Computed values

Y4PdAg2Ga (space group R-3m)
functional: DFT (r2SCAN)
ε_1 at 633 nm: -1.7
imaginary relative permittivity (2nk) at 633 nm: 9.9